compound & symmetry & system & measured & theory & remark & VBM depth below vacuum [eV] \\
\hline
monoclinic KO3Cl & P21/m & (010) surface, 11.2 Å film & - & PBE0@PBE & - & 8.21 \\
β-NaFeO2-type InLiSe2 & - & (010)-oriented surface, thickness t = 17.1 Å & - & PBE0@PBE & - & 7.05 \\
SiC & P63/mmc & (10-10) surface, 4.9 Å film & SiC (cubic, F-43m): ionisation energy 7 eV (photoemission threshold) & GGA-PBEsol & - & 5.84 \\
fluorite-type Cl2Sr & - & (111)-oriented surface, thickness t = 16.0 Å & - & HSE06@PBE & - & 8.22 \\
Bi3Sb3Se3Te5S & - & sheet & - & GGA-PBEsol & doubtful & 5.14 \\
SSe3Zn4 & R3m & (11-20)-oriented surface, thickness t = 5.9 Å & - & r²SCAN & - & 5.98 \\
SiSn & Imm2 & (100) surface, 6.3 Å film, hydrogen-capped & - & GGA-PBEsol & - & 4.65 \\
BaTe & - & (110) slab, approximately 10 Å thick, with Pb on the outermost Ba sites & - & LDA & - & 5.51 \\
Be2Cd3S4Te & I-4m2 & (100)-oriented surface, thickness t = 3.9 Å & - & r²SCAN+D3(BJ) & - & 4.54 \\
GaInS2 & R3m & nanosheet, thickness 1 layer & - & PBE+D3(BJ) & doubtful & 6.55 \\
Cd3SSeTe & Imm2 & (100) surface, 8.9 Å film & - & r²SCAN & - & 5.69 \\
HfZrO4 & P21/m & (010) surface, 5.4 Å film & - & GGA-PBE & - & 5.79 \\